Calculated properties

rhombohedral Mn-Fe-Co-Ga compound MnFeCo4Ga2 in R-3m
functional: DFT (r2SCAN)
d ln M/d ln V: 1.06
B: 186 GPa

orthorhombic Sc-Ga-Sn compound Sc5Ga2Sn2 in Cmce
functional: DFT (r2SCAN)
DOS at the Fermi level: 0.50 per eV per atom

cubic La-Pt-Au compound LaPt4Au in F-43m
functional: DFT (r2SCAN)
remark: metallic, and in good metals electrons carry most of the heat
B/G ratio: 2.68
longitudinal sound velocity vL: 3.98 km s⁻¹
transverse wave speed cT: 1.99 km s⁻¹
vm: 2.23 km s⁻¹
θ_Debye: 251 K
κL,min: 0.63 W m-1 K-1

triclinic europium molybdenum oxide (Eu2Mo4O15) in P-1
functional: DFT (r2SCAN)
magnetic polarization J: 0.43 T

monoclinic barium platinum tin germanide (Ba2Pt6SnGe) in C2/m
functional: DFT (r2SCAN)
intraband plasma frequency: 3.31 eV
Fermi-surface rms average of vF: 6.12 ×10⁵ m/s
ρλ: 28.5 ×10⁻¹⁶ Ω m²
minimum plasma energy ħω_p: 2.76 eV
ħω_p (max): 3.80 eV
ρλ product along the best axis: 22.6 ×10⁻¹⁶ Ω m²

orthorhombic sodium magnesium aluminum telluride (NaMg2AlTe4) in Pmn21
functional: r²SCAN+rVV10
mean atomic volume: 34 A^3/atom

monoclinic La-Mn-Al compound LaMnAl11 in C2/m
functional: DFT (r2SCAN)
n(Al 3p) per atom summed over filled states: 2.1
aluminum 3p band centre (filled states only, Fermi level at zero): -4.10 eV

cubic copper palladium oxide (Cu3Pd4O12) in Im-3
functional: DFT (r2SCAN)
avg. Bader vol. (Cu): 8.4 Å3
avg. Bader vol. (Pd): 11.1 Å3
avg. Bader vol. (O): 10.8 Å3

rhombohedral magnesium selenide (MgSe2) in R-3m
functional: DFT (r2SCAN)
calculated smallest direct gap: 0.39 eV

rhombohedral KMo(BO3)2 in R-3
functional: r²SCAN+U
mean atomic volume: 12 A^3/atom

MgInF6 in Fm-3m
functional: DFT (r2SCAN)
In-5s N(EF) per eV per In atom: 0.00
In-5p N(EF) per eV per In atom: 0.012
F-2p N(EF) per eV per F atom: 1.06

monoclinic calcium gold antimonide (CaAu2Sb2) in P21/m
functional: r²SCAN+rVV10
ε″ (interband, 0.5 eV): 26
ε″ (interband, 0.75 eV): 27
ε″ (interband, 1 eV): 24
ε″ (interband, 1.25 eV): 24
ε″ (interband, 1.5 eV): 23
ε″ (interband, 2 eV): 21

La2MgPt2 in P4/mbm
functional: DFT (r2SCAN)
volume-normalized absorption cross section of a small nanosphere in water (400–700 nm): 19 μm²/μm³
volume-normalized absorption cross section of a small nanosphere in water (700–1350 nm): 6.3 μm²/μm³

triclinic Hf-Zr-Zn compound HfZr6Zn2 in P-1
functional: DFT (r2SCAN)
modulus of rigidity (G): 29.4 GPa
E: 79.9 GPa
negative ratio of transverse to axial strain: 0.36
crystal density: 7.57 g/cc
B: 95.0 GPa
universal anisotropic index: 3.4

orthorhombic barium terbium manganese oxide (Ba2Tb2Mn4O11) in Ibam
functional: r²SCAN+U
crystal density: 6.94 g/cc

Sr2Pt4SnBi3 in P-4m2
functional: r²SCAN+rVV10
DOS at the Fermi level: 0.55 per eV per atom

tetragonal magnesium ruthenium silicide (MgRu2Si2) in P4/mbm
functional: DFT (r2SCAN)
modulus of rigidity (G): 83.2 GPa
E: 219 GPa
negative ratio of transverse to axial strain: 0.32
crystal density: 6.82 g/cc
B: 198 GPa
universal anisotropic index: 0.79

ZrFeNi in Imma
functional: DFT (r2SCAN)
net spin moment: 0.0 μB per atom

tetragonal Rb2VOF5 in I4mm
functional: DFT (r2SCAN)
formation energy from the elements: -3.1 eV/atom

hexagonal Hf-Rh-Pt compound HfRhPt in P63/mmc
functional: DFT (r2SCAN)
modulus of rigidity (G): 43.6 GPa
E: 123 GPa
negative ratio of transverse to axial strain: 0.41
crystal density: 16.2 g/cc
B: 221 GPa
universal anisotropic index: 3.5

SrIrPdAl2 in P4/nmm
functional: DFT (r2SCAN)
mean atomic volume: 19 A^3/atom

monoclinic sodium cobalt niobium selenide (NaCoNbSe3) in P21/m
functional: hybrid DFT (HSE06)
calculated E_gap: 1.0 eV

cubic sodium palladium phosphide (Na2Pd6P) in Fm-3m
functional: DFT (r2SCAN)
DOS at the Fermi level: 0.25 per eV per atom

tetragonal barium calcium telluride (BaCaTe2) in I41/amd
functional: r²SCAN+rVV10
avg. Bader vol. (Ba): 28.2 Å3
avg. Bader vol. (Ca): 16.1 Å3
avg. Bader vol. (Te): 53.6 Å3

orthorhombic Sc-Ru-Rh-Ga compound ScRuRhGa in Pmmm
functional: DFT (r2SCAN)
resistivity × MFP, worst axis: 12.7 ×10⁻¹⁶ Ω m²

monoclinic K5H3Br2 in C2/m
functional: r²SCAN+rVV10
n(K 3p) per atom summed over filled states: 6.0
band center ε_3p − E_VBM of occupied K states: -13.04 eV
n(H 1s) per atom summed over filled states: 1.6
band center ε_1s − E_VBM of occupied H states: -0.33 eV
n(Br 4p) per atom summed over filled states: 5.8
band center ε_4p − E_VBM of occupied Br states: -2.40 eV

NaBiZn2F8 in Cmmm
functional: DFT (r2SCAN)
average Bader charge of Na: 0.90 e
average Bader charge of Bi: 2.26 e
average Bader charge of Zn: 1.52 e
average Bader charge of F: -0.78 e

hexagonal GdPuH2I4 in P-6m2
functional: r²SCAN+rVV10
Gd–H nearest-neighbor distance: 2.34 Å
Pu–H nearest-neighbor distance: 2.34 Å
Gd–I nearest-neighbor distance: 3.15 Å
Pu–I nearest-neighbor distance: 3.18 Å

Si2H2S3 in P-421c
functional: r²SCAN+rVV10
hole eff. mass (ab plane): 2.4 m0
hole effective mass along [001]: 5.5 m0

tetragonal Y-Ni-Au-Sn compound Y2Ni3AuSn4 in P-4m2
functional: DFT (r2SCAN)
ε″ (interband, 0.5 eV): 34
ε″ (interband, 0.75 eV): 34
ε″ (interband, 1 eV): 26
ε″ (interband, 1.25 eV): 17
ε″ (interband, 1.5 eV): 16
ε″ (interband, 2 eV): 14

monoclinic potassium lithium niobium oxide (K2LiNbO4) in C2/m
functional: DFT (r2SCAN)
n(K 3p) per atom summed over filled states: 6.0
band center ε_3p − E_VBM of occupied K states: -11.51 eV
n(Nb 4d) per atom summed over filled states: 2.8
band center ε_4d − E_VBM of occupied Nb states: -2.21 eV
n(O 2p) per atom summed over filled states: 5.0
band center ε_2p − E_VBM of occupied O states: -1.06 eV

orthorhombic sodium manganese chloride (Na2MnCl5) in Cmcm
functional: r²SCAN+U+rVV10
hole effective mass along the a axis: 0.66 m0
hole effective mass along [001]: 18 m0